{"formula": "Ti2Pt3S5Se5", "sg": "P3m1", "xc": "v2-sregTM", "electronic DOS in a window of about ±0.4 eV centered on the Fermi energy [states/eV per atom]": 0.247}